La3BiO6 (space group #148) / r2SCAN / energy of formation: -3.1 eV per atom
Li2Zn2S3 (space group #137) / r2SCAN / energy of formation: -1.1 eV per atom